Sr2ScIr4Sn3 intermetallic in No. 115 by DFT (r2SCAN) → average Bader volume of Sr 18.5 Å^3, average Bader volume of Sc 11.5 Å^3, average Bader volume of Ir 27.5 Å^3, average Bader volume of Sn 20.8 Å^3
lanthanum tantalum silicide (LaTaSi3) in No. 194 by DFT (r2SCAN) → average Bader volume of La 20.5 Å^3, average Bader volume of Ta 16.3 Å^3, average Bader volume of Si 20.1 Å^3